Crystal & Symmetry & System & Theory & Remark & Result \\
\hline
Ni2Al3 & P-3m1 & N migration by the interstitial mechanism & RPBE on rescaled r2SCAN geometries & not checked against measurements; the lowest interstitial has a host atom off its site, which may take a high barrier to reach; in the undisturbed crystal it would dissolve less, bind to vacancies more strongly and perhaps move faster; one hop wasn't confirmed by a DFT saddle, so a barrier may be higher; reaching this path from the most stable site may cost more & migration barrier for diffusion in three dimensions (without zero-point energy) 1.91 eV; migration barrier for diffusion in three dimensions (with zero-point energy from r2SCAN) 1.89 eV \\
Ni$_3$Al & Pm-3m & Br diffusing interstitially, path involves Ni kick-out, forming Br_Ni & RPBE on rescaled r2SCAN geometries & not checked against measurements; run without spin, though r2SCAN would give the crystal moments; the small cell strains the interstitial, raising its energy; the small cell strains the saddle, raising its energy & migration barrier for diffusion in three dimensions (without zero-point energy) 0.63 eV; migration barrier for diffusion in three dimensions (with zero-point energy from r2SCAN) 0.61 eV \\
RhAl & Pm-3m & S diffusing interstitially & r2SCAN & not checked against measurements; the small cell strains the interstitial, raising its energy; the small cell strains the saddle, raising its energy & migration barrier for diffusion in three dimensions (without zero-point energy) 0.60 eV; migration barrier for diffusion in three dimensions (with zero-point energy) 0.58 eV \\
RhSi & Pnma & He migration by the interstitial mechanism, on the way He takes a site of Si and pushes that atom out & r2SCAN & not checked against measurements & migration barrier for diffusion in three dimensions (without zero-point energy) 1.22 eV; migration barrier for diffusion in three dimensions (with zero-point energy) 1.16 eV \\